DFT results

DFT-PBEsol predicts that interstitial O in a stack of orthorhombic Hf0.5Zr0.5O2 between TiN(111) electrodes (within the electrode, d = 2.6 Å from interface 1, 6.3×10¹³ cm^-2) (remark: one site in one model; only metastable here; the oxide holds a little charge at the Fermi level; only its sign was checked against measurements) has a shift of the electron barrier (positive if the effective work function rises) of -0.01 eV. DFT-HSE06 predicts that O on N's site in a stack of monoclinic HfO2(010) between TiN(001) electrodes with 3.7 more O per nm² (at a depth of 4.2 Å into the electrode from interface 1, bonded to 6 Ti, 9.4×10¹³ cm⁻²) (remark: one site in one model; only its sign was checked against measurements) has a shift of the electron barrier (positive if the effective work function rises) of 0.05 eV.